DFT results

Compound & Symmetry & Theory & Remark & Energy of formation [eV/atom] & experiment \\
\hline
LaGd2Al3Te6 & P1 & r2SCAN & - & -1.12 & - \\
MgGeSb2O8 & C2/m & vdW-DF-cx & - & -1.46 & - \\
AgCuCdGeSe2S2 & C2 & vdW-DF2 & - & -0.42 & - \\
CsGaSe$_{2}$ & C2/c & r2SCAN & - & -1.17 & - \\
ZrAuCu$_{2}$ & Pmm2 & r2SCAN & - & -0.20 & - \\
Ag$_{2}$CdO$_{4}$ & I4$_{1}$/a & r²SCAN+D3(BJ)-ATM & doubtful: it includes the strain energy of another functional's geometry & -0.49 & - \\
CaMg$_{7}$O$_{8}$ & P3m1 & BEEF-vdW & - & -2.75 & - \\
BaCaCdSe$_{3}$ & Cmcm & LDA & doubtful: it includes the strain energy of another functional's geometry & -1.54 & - \\
Rb$_{2}$LiIrO$_{6}$ & Fm$\bar{3}$m & r2SCAN & - & -1.12 & - \\
Sc2ZnHfO6 & R3 & r²SCAN+D3(BJ) & - & -3.36 & - \\
Ti$_{2}$FeB$_{6}$ & R$\bar{3}$m & HSE06 & - & -0.73 & - \\
TiPtZn & P4mm & r2SCAN & - & -0.65 & - \\
Pd$_{2}$CuSn$_{2}$ & P$\bar{3}$m1 & PET-OMat-S (machine-learned potential) & - & -0.35 & - \\
ZrW3S7Se & P3m1 & r²SCAN+rVV10+SOC & - & -0.85 & - \\
Ti$_{2}$CSi & Pmc2$_{1}$ & PBEsol & - & -0.57 & - \\
LiAuTe & F$\bar{4}$3m & mBEEF & - & -0.72 & - \\
CuZrGe & I4/mmm & r²SCAN+SOC & - & -0.65 & - \\
W$_{4}$Rh & I4/m & r2SCAN & - & 0.16 & - \\
GeTe & Cmcm & LDA & doubtful: it includes the strain energy of another functional's geometry & 0.04 & GeTe (R3m): formation enthalpy = -33.5 kJ/mol \\
KCu$_{3}$O$_{2}$ & P2 & r²SCAN+rVV10 & - & -0.71 & - \\
TaMoS$_{3}$Se & P3m1 & rVV10 & - & -0.92 & - \\
Ba$_{2}$Ag$_{5}$BiSe$_{5}$S & Cm & r²SCAN+rVV10 & - & -0.86 & - \\
MgCd$_{2}$SSe$_{2}$ & P3m1 & HSE06 & doubtful: it includes the strain energy of another functional's geometry & -0.87 & - \\
Sr$_{4}$Pd$_{4}$Sb$_{3}$As & Imm2 & HSE06 & - & -1.06 & - \\
P$_{2}$Se$_{5}$ & Fdd2 & r2SCAN & - & 0.00 & - \\
Sc3MgIn2 & P4/mmm & PET-OMat-S (machine-learned potential) & - & -0.33 & - \\
Pd$_{7}$Zn & Fm$\bar{3}$m & PET-OMAD-S (machine-learned potential) & - & -0.17 & - \\
SrPt$_{2}$ZnAl & I$\bar{4}$m2 & MS0 & - & -0.84 & - \\
Sc3HfSb2C2 & P3m1 & mBEEF & - & -0.84 & - \\
WTaMo$_{4}$ & Cmmm & PET-MAD-S 1.6 (machine-learned potential) & - & -0.09 & - \\
YIn3N4 & P-43m & PET-MAD-S 1.6 (machine-learned potential) & - & -0.47 & - \\
MoCu & Amm2 & vdW-DF-C09 & doubtful: it includes the strain energy of another functional's geometry & 0.28 & - \\